DFT results

* 1T-chromium ditelluride: phonons alone in PBEsol, with the spins held in order, at 300 K (remark: relaxed again to a volume 9% smaller than its try's) phonon-limited resistivity at 300 K 39.15 μΩ cm, phonon-limited mean free path of electrons at 300 K 9.6 nm
* zirconium beryllium boride ZrBeB (P63/mmc), spin-orbit: if heavy: phonons alone in r2SCAN, at 300 K phonon-limited resistivity at 300 K 14.14 μΩ cm, mean free path of electrons at 300 K in r2SCAN, with any correction for spin-orbit coupling 7.5 nm
* B19 MoIr (Pmma), spin-orbit: if heavy: the Boltzmann equation for a metal (on r2SCAN's electron-phonon coupling, with PBEsol's spin-orbit correction) phonon-limited resistivity at 300 K 13.72 μΩ cm, phonon-limited resistivity at 300 K along the best direction in r2SCAN, with any correction for spin-orbit coupling 12.90 μΩ cm, ratio of the highest to the lowest resistivity by direction in r2SCAN, with any correction for spin-orbit coupling 1.15, mean free path of electrons at 300 K in r2SCAN, with any correction for spin-orbit coupling 6.3 nm, Drude lifetime of the electrons at 300 K in r2SCAN, with any correction for spin-orbit coupling 8.6 fs, resistivity at 300 K of a square wire 8 nm wide in r2SCAN, with any correction for spin-orbit coupling 19.5 μΩ cm
* Ta-Ru compound Ta3Ru2 (R-3m), spin-orbit: if heavy: the Boltzmann equation for a metal (on r2SCAN's electron-phonon coupling, with PBEsol's spin-orbit correction) phonon-limited resistivity at 300 K 128.01 μΩ cm, phonon-limited resistivity at 300 K along the best direction in r2SCAN, with any correction for spin-orbit coupling 109.86 μΩ cm, ratio of the highest to the lowest resistivity by direction in r2SCAN, with any correction for spin-orbit coupling 1.74, mean free path of electrons at 300 K 2.9 nm, Drude lifetime of the electrons at 300 K in r2SCAN, with any correction for spin-orbit coupling 4.8 fs, resistivity at 300 K of a square wire 8 nm wide in r2SCAN, with any correction for spin-orbit coupling 136.6 μΩ cm
* vanadium iron cobalt silicide VFe9Co2Si4 (Cmmm): phonons alone in PBEsol, with the spins held in order, at 300 K phonon-limited resistivity at 300 K 27.53 μΩ cm, phonon-limited mean free path of electrons at 300 K 16.5 nm
* yttrium ruthenium oxide Y3RuO (Pnma), spin-orbit: if heavy: phonons alone in r2SCAN, at 300 K phonon-limited resistivity at 300 K 102.45 μΩ cm, mean free path of electrons at 300 K 5.5 nm
* lithium titanium nitride LiTi3N4 (Pm-3m), spin-orbit: if heavy: phonons alone in r2SCAN, at 300 K phonon-limited resistivity at 300 K 23.76 μΩ cm, mean free path of electrons at 300 K in r2SCAN, with any correction for spin-orbit coupling 7.0 nm
* Sc3SiS2 (Immm), spin-orbit: if heavy: phonons alone in r2SCAN, at 300 K phonon-limited resistivity at 300 K 17.29 μΩ cm, mean free path of electrons at 300 K in r2SCAN, with any correction for spin-orbit coupling 11.1 nm
* osmium boride Os2B (P63/mmc), spin-orbit: if heavy: the Boltzmann equation for a metal (on r2SCAN's electron-phonon coupling, with PBEsol's spin-orbit correction) phonon-limited resistivity at 300 K 9.62 μΩ cm, phonon-limited resistivity at 300 K along the best direction in r2SCAN, with any correction for spin-orbit coupling 9.22 μΩ cm, ratio of the highest to the lowest resistivity by direction in r2SCAN, with any correction for spin-orbit coupling 1.07, mean free path of electrons at 300 K in r2SCAN, with any correction for spin-orbit coupling 11.6 nm, Drude lifetime of the electrons at 300 K in r2SCAN, with any correction for spin-orbit coupling 16.3 fs, resistivity at 300 K of a square wire 8 nm wide in r2SCAN, with any correction for spin-orbit coupling 16.0 μΩ cm
* manganese cobalt arsenide MnCoAs (F-43m): phonons alone in PBEsol, with the spins held in order, at 300 K phonon-limited resistivity at 300 K 46.00 μΩ cm, phonon-limited mean free path of electrons at 300 K 3.1 nm
* Ta-W-Mo compound TaWMo2 (Fm-3m), spin-orbit: if heavy: the Boltzmann equation for a metal (on r2SCAN's electron-phonon coupling, with PBEsol's spin-orbit correction) phonon-limited resistivity at 300 K 5.34 μΩ cm, phonon-limited resistivity at 300 K along the best direction in r2SCAN, with any correction for spin-orbit coupling 5.34 μΩ cm, ratio of the highest to the lowest resistivity by direction in r2SCAN, with any correction for spin-orbit coupling 1.00, mean free path of electrons at 300 K in r2SCAN, with any correction for spin-orbit coupling 18.6 nm, Drude lifetime of the electrons at 300 K in r2SCAN, with any correction for spin-orbit coupling 19.2 fs, resistivity at 300 K of a square wire 8 nm wide in r2SCAN, with any correction for spin-orbit coupling 18.2 μΩ cm
* MnCo3 (P4/mmm): phonons alone in PBEsol, with the spins held in order, at 300 K phonon-limited resistivity at 300 K 8.75 μΩ cm, phonon-limited mean free path of electrons at 300 K 18.0 nm